Calculated properties

With ωB97M-V//r2SCAN+rVV10, we obtain for clean amorphous HfO2 with adsorbed ZrCl4 (coverage 0.84 per nm², reacted: split into ZrCl3 (on Hf and O) and Cl (on Hf), 1 Zr-Cl bond opened) (remark: not checked against measurements; one small patch, and a learned potential made the glass; other products may be lower) a reactive adsorption energy from the gas (negative if exothermic) of -4.16 eV.
With rev-vdW-DF2//r2SCAN+rVV10, we obtain for HBr on hydroxyl-covered monoclinic ZrO2 (-111) with μ1-OH, bridging OH and H2O densities of 2.3, 2.3 and 2.3 nm⁻², respectively (coverage 0.75 per nm², reacted: split into Br (on Zr) and H (on O), 1 Br-H bond opened) (remark: not checked against measurements; other products may be lower) a reactive adsorption energy from the gas (negative if exothermic) of -1.50 eV.
Calculations on Si2H6(ads) on bare β-phase Si3N4(0001) (coverage 0.67 per nm², reacted: split into SiH2 (on N and Si), H (on Si) and SiH3 (on N and Si), 1 Si-H and 1 Si-Si bonds opened) with rev-vdW-DF2//r2SCAN+rVV10 (remark: not checked against measurements; the surface is metastable, as it has a lower form; other products may be lower) yield a reactive adsorption energy from the gas (negative if exothermic) of -6.41 eV.
Calculations on ClF3/GaN(0001) with OH and H2O on the top-layer Ga atoms in a 3:1 ratio (coverage 0.95 per nm², reacted: split into OFCl (with O from the surface, unbound) and 2 × F (on Ga), 2 Cl-F bonds opened) with RPBE-D3//r2SCAN+rVV10 (remark: not checked against measurements; the slab has an unscreened polarization field; the surface is metastable, as it has a lower form; other products may be lower) yield a reactive adsorption energy from the gas (negative if exothermic) of -1.98 eV.
With r2SCAN+rVV10, we obtain for CH3/Si(111):H, with each top-layer Si bonded to a single H (coverage 0.87 per nm², reacted: CH4 (with H from the surface, unbound)) (remark: not checked against measurements; other products may be lower) a reactive adsorption energy from the gas (negative if exothermic) of -1.28 eV.
With HSE06-D3//r2SCAN+rVV10, we obtain for SiH2Cl2 adsorbed on fluorinated rutile GeO2(110), with 5.6 terminal F and 5.6 bridging F per nm² (coverage 0.93 per nm², reacted: split into SiHFCl2 (with F from the surface, unbound) and H (on Ge), 1 Si-H bond opened) (remark: not checked against measurements; depends on the slab's thickness; other products may be lower) a reactive adsorption energy from the gas (negative if exothermic) of -1.32 eV.
Calculations on hexafluorobutadiene adsorbed on Ge(100)-(2×1), with one OH and one H on each dimer, and every OH on the same side of the row (coverage 0.78 per nm², reacted: C4HOF6 (with OH from the surface, on Ge)) with ωB97M-V//r2SCAN+rVV10 (remark: not checked against measurements; other products may be lower) yield a reactive adsorption energy from the gas (negative if exothermic) of -1.72 eV.
Calculations on O2 adsorbed on GaAs(100)-(2×2), ending in As-S pairs (coverage 0.78 per nm², reacted: split into 2 × O (on As and Ga), 1 O-O bond opened) with rev-vdW-DF2//r2SCAN+rVV10 (remark: not checked against measurements; other products may be lower) yield a reactive adsorption energy from the gas (negative if exothermic) of -3.57 eV.